{"compound": "pristine C54-TiSi2(001)", "system": "reaction MoCl5 → MoCl3* + Cl* + Cl* (in which further bonds part too), 1.57 nm² surface unit cell", "method": "r2SCAN+rVV10", "remark": "other bonds change too; the slab has a lower form", "Bader charge of the reacting Ti atom at the transition state [e]": 1.38, "Bader charge of the reacting Si atom at the transition state [e]": -0.44, "Bader charge of the reacting Mo atom at the transition state [e]": 1.18, "Bader charge of the reacting Cl atom at the transition state [e]": -0.63}
{"compound": "a-Al2O3 on a-In3GaZn2O8", "system": "O atom (bonded to 3 Al at 1.74 to 2.02 Å; 4.8 Å from the defect's centre; 0.2 Å into the amorphous Al2O3 from the interface) at an O vacancy with added NH (charge 0; 1.1 Å into the amorphous In3GaZn2O8 from the interface) in a stack", "method": "HSE06 hybrid DFT", "remark": "one small model of the interface", "intrinsic-atomic-orbital (IAO) charge of O (ground state) [e]": -0.91}
{"compound": "gas-phase protolysis Ta((CH3)3CN)(N(CH3)2)3 + HCl → Ta((CH3)3CN)(N(CH3)2)2Cl + HN(CH3)2", "method": "PBE0-D3(BJ)//ωB97X-D3(BJ)", "remark": "the same calculation in ωB97M-V missed its lab check on transition metals' reaction enthalpies", "reaction enthalpy at 298 K [kJ/mol]": -94.9}
{"compound": "clean ruthenium (0001) surface", "system": "reaction HfCp(NMe2)3 → C11H22HfN3* + H* (by C-H scission; HfCp(NMe2)3 = (cyclopentadienyl)tris(dimethylamido)hafnium) at a full inhibitor layer of methanethiol (bound by MeSH → CH3S* + ½ H2; 6.3 per nm²), less one molecule per cell,, A = 1.57 nm², P = 10 Pa", "method": "transition-state theory on r2SCAN+rVV10", "remark": "not checked against measurements; assumes that the H is carried off; the inhibitors move aside, over an unknown barrier; with estimated vibrations", "log10 of the net rate per site in s⁻¹, ignoring competing reactions (150 °C)": -5.1, "log10 of the net rate per site in s⁻¹, ignoring competing reactions (250 °C)": -5.4, "log10 of the net rate per site in s⁻¹, ignoring competing reactions (350 °C)": -5.7}
{"compound": "the asymmetric 19.1° tilt grain boundary about [111], (-1 5 -4)/(-1 2 -1) in fcc Ir", "method": "DFT (PBEsol)", "remark": "not checked against measurements", "grain boundary energy [J/m²]": 2.14}
{"compound": "amorphous In-Ga-Zn oxide (In:Ga:Zn = 1:3:6)", "system": "O atom (bonded to 1 Ga and 3 Zn; 3.55 Å from the defect) at an O vacancy (charge +2; the missing O was bonded to 1 In and 3 Zn; nearest metals Zn at 2.2 Å, In at 2.4 Å, Zn at 2.8 Å, Ga at 3.0 Å and Zn at 3.0 Å)", "method": "r2SCAN meta-GGA", "remark": "not checked against measurements; a learned potential made the glass; without the cell's charged background, about 0.2 eV higher per unit of positive charge; with the core hole its sign may differ", "initial-state O 1s binding-energy shift (relative to its element's mean in the defect-free film) [eV]": 0.58, "initial-state O 1s binding-energy shift (relative to the same atom without the defect) [eV]": 0.34}
{"compound": "6-cation-layer unsupported (001) slab of anatase TiO2 (space group I41/amd)", "system": "lattice relaxed parallel to the surface, original as-cut areas, both faces bare", "method": "r2SCAN on r2SCAN+rVV10 geometries", "remark": "not checked against measurements; these methods wrongly put other TiO2 phases below rutile", "energy relative to the bulk rutile (P42/mnm) phase [meV per cation]": 236.0, "energy of the crystal that it was cut from relative to the bulk rutile (P42/mnm) phase [meV per cation]": -42.5}
{"compound": "interstitial O near the interface of amorphous HfO2 on amorphous InGaZnO4", "system": "0.5 Å into the amorphous HfO2 from interface 1, bonded to 1 O + 1 Zn at charge +2, bonded to 1 Hf + 1 In + 1 Zn at charge -2", "method": "r2SCAN meta-GGA", "remark": "one site in one model; a metastable level in HSE06; the glass itself may hold the carrier; includes a wider rearrangement of the stack; the defect moves or rebonds away from this site; not converged with the cell's size; its depth differs with its charge; the same calculation in HSE06 missed its lab check", "transition level above valence band of amorphous InGaZnO4 (-1/-2) [eV]": 0.63}
{"compound": "a-SiC:H with 42 at.% H (modeled as Si40C44H60)", "system": "one HF molecule, at the bottleneck of one simulation cell, centered 1.13 Å from the nearest atom of the unperturbed glass, shortest guest–host contact H···H 1.68 Å", "method": "r2SCAN on r2SCAN+rVV10 geometries", "remark": "not checked against measurements; the glass is a bond-switching model", "barrier to permeation (highest point of the easiest path through the glass, relative to the free gas) [eV]": 0.83, "barrier to diffusion (highest point of the easiest path through the glass, relative to the lowest site) [eV]": 1.18}
{"compound": "alpha-quartz SiO2", "system": "C-H pair (C_O–H_i), charge +1, C1 symmetry, local vibrational mode: the only one, mainly a stretch of C-H", "method": "PBEsol at r2SCAN's lattice", "harmonic wavenumber [cm-1]": 3007}
{"compound": "hydroxylated w-ZnO(0001) with a bridging OH coverage of 5.6 nm⁻²", "system": "Si atom (in C3H9Si; bonded to 3 C, and to O of the surface) of the adsorbed product of the step O-H* + SiMe3(NMe2) → O-SiMe3* + HNMe2, adsorbed at an areal density of 0.92/nm²", "method": "PBEsol ΔSCF on r2SCAN+rVV10 geometries", "remark": "its lab check passed, but had no case like this; the slab has an unscreened polarization field; the slab's own field lowers the top's lines by roughly 0.2 eV against the substrate's; the product may have lower forms", "core-level Si 2p3/2 binding energy (from the vacuum level of the adsorbate-free surface, calibrated to one measured line) [eV]": 104.10}
{"compound": "Si–N bond cleavage in SiF3-N(SiH3)2 (silicon nitride cluster model) via acid hydrolysis with aqueous H3O⁺", "system": "microsolvated by 3 extra waters, 1 mol/L etchant, associative route", "method": "DLPNO-CCSD(T)/CBS//B3LYP-D4 plus ωB97M-V/SMD solvation", "remark": "this method missed its lab check", "Gibbs energy of the fourth transition state relative to the separated reactants (Si-N breaks, 25 °C) [kJ/mol]": 47.8, "Gibbs energy of the product complex relative to the separated reactants (25 °C) [kJ/mol]": 5.9}